Calculated properties

With DFT-r2SCAN, we obtain for an In atom (bonded to 5 O at 2.07 to 2.23 Å) in amorphous InGaZnO4 of low density (5.53 g/cm³) (defect-free, quenched sample 4) (remark: such values missed their lab check, which had only other elements; a learned potential made the glass) a C_Q(¹¹⁵In) of 125 MHz and an electric field gradient asymmetry parameter of 0.84.